Calculations on Sm2O3 (P-3m1) with r²SCAN (remark: 4f moments left out) yield a magnetic moment of 0.00 μB/atom.
With r2SCAN+rVV10, we obtain for BaSnI (P-3m1, No. 164) an exfoliation energy of 10.1 meV/Å².
Calculations on EuScSb (I4/mmm, No. 139) with r²SCAN yield a volume of 28.6 Å³/atom.
With r2SCAN+D4, we obtain for ThZrIr2Sb2 (Pmn2_1, No. 31) an energy above competing phases of 28 meV/atom.